{"formula": "O2(ads) → 2 O(ads) on acac-covered Ir(111) (3.1 ligands nm⁻²)", "case": "1.61 nm² cell, acac: acetylacetonate", "xc": "RPBE//rev-vdW-DF2", "remark": "not checked against measurements; the layer rearranges into a lower form than its reference; an adsorbed state may be short-lived; the layer has a lower arrangement that the search missed; the search may have missed a lower arrangement of the layer", "ΔrE for separately adsorbed species [eV]": -2.16}
{"formula": "RuO2(ads) → RuO(ads) + O(ads) on the Ru(10-15) surface", "xc": "RPBE//rev-vdW-DF2", "remark": "this method puts whole depositions too far uphill", "ΔrE for separately adsorbed species [eV]": -0.62}
{"formula": "amorphous HfO2 with 6.7 OH/nm²", "case": "reaction O-H* + HfCl4 → O-HfCl3* + HCl at a full inhibitor layer of 2,2,6,6-tetramethyl-3,5-heptanedione (enol) (bound by Hthd + OH* → C11H19O2* + H2O; 1.7 per nm²), less one molecule per cell,, in-plane cell area 1.19 nm²", "xc": "ωB97M-V//r2SCAN+rVV10", "remark": "not checked against measurements; one patch of a glass that a learned potential made", "energy of the separated products relative to the separated reactants [eV]": -1.68}
{"formula": "bare W(110) slab", "case": "reaction Ta(NtBu)(NMe2)3 → Ta(NMe2)3* + NtBu* (Ta(NtBu)(NMe2)3 = (tert-butylimido)tris(dimethylamido)tantalum), in-plane cell area 1.13 nm²", "xc": "rev-vdW-DF2//r2SCAN+rVV10", "remark": "not checked against measurements", "annealed-surface reaction energy, separated reactants to adsorbed products [eV]": -4.88}
{"formula": "Ti(NH2)I* dissociation into TiI* and NH2* on the N/Ti-terminated TiN(100) surface", "xc": "rev-vdW-DF2", "remark": "this method puts whole depositions too far uphill", "ΔrE for separately adsorbed species [eV]": 1.90}
{"formula": "the reaction MoH(EtCp)2* → MoH(EtCp)* + (EtCp)* on Mo(110)", "xc": "RPBE//rev-vdW-DF2", "remark": "this method puts whole depositions too far uphill", "ΔrE for separately adsorbed species [eV]": -0.08}
{"formula": "Al(CH3)2 + RhCl(CO)2 → Al(CH3)2Cl + Rh(CO)2 reaction with all species adsorbed on Al/Rh-terminated RhAl(110)", "xc": "optB88-vdW//rev-vdW-DF2", "remark": "this method puts whole depositions too far uphill", "ΔrE for separately adsorbed species [eV]": -0.88}
{"formula": "amorphous InGaZnO4 with 6.9 OH/nm²", "case": "reaction O-H* + O-Mg(C5H5)* → (O)2Mg* + CpH (later ligand exchange; following O-H* + MgCp2 → O-Mg(C5H5)* + CpH; the grafted Mg is bonded to one O and one OH of the surface), in-plane supercell area 1.16 nm²", "xc": "HSE06-D3(BJ)//r2SCAN+rVV10", "remark": "not checked against measurements; may be largely strain; one patch of a glass that a learned potential made", "reaction energy with products at infinite separation [eV]": 1.29, "pre-desorption reaction energy (to adsorbed products) [eV]": 0.41, "energy needed to release the adsorbed product into the gas phase [eV]": 0.88}
{"formula": "α-Al2O3(0001), hydroxylated, 15.3 bridging OH groups/nm²", "case": "reaction O-H* + O-WF5* → (O)2WF4* + HF (later ligand exchange; following O-H* + WF6 → O-WF5* + HF; the grafted W is bonded to one O of the surface), in-plane supercell area 1.37 nm²", "xc": "rev-vdW-DF2//r2SCAN+rVV10", "remark": "not checked against measurements", "reaction energy with products at infinite separation [eV]": 0.39, "pre-desorption reaction energy (to adsorbed products) [eV]": -0.33, "energy needed to release the adsorbed product into the gas phase [eV]": 0.72}
{"formula": "Rh(111): SiHOC(CF3)(CHC(CF3)(O))* -> SiOC(CF3)(CHC(CF3)(O))* + H*", "xc": "optB88-vdW//rev-vdW-DF2", "remark": "not checked against measurements", "ΔrE for separately adsorbed species [eV]": -0.12}
{"formula": "silylated alpha-cristobalite SiO2 (101) surface, 2.4 O-SiMe3 and 2.4 OH per square nanometer", "case": "etch step (*O)Si(CH3)3 + FNO(g) → (*O)SiF(CH3)2 + CH3(NO)(g) (FNO replacing CH3), 1.63 nm² slab cell", "xc": "HSE06-D3(BJ)//r2SCAN+rVV10", "remark": "not checked against measurements; a structure isn't fully relaxed", "reaction energy before product desorption, relative to the separated reactants [eV]": -2.37}
{"formula": "reaction cyclo[CH(SiH)CHCHCHCH]* → cyclo[CH(Si)CHCHCHCH]* + H* on Si-terminated ZrSi2(021) (axes c < a < b)", "xc": "optB88-vdW//rev-vdW-DF2", "remark": "not checked against measurements", "ΔrE for separately adsorbed species [eV]": -0.47}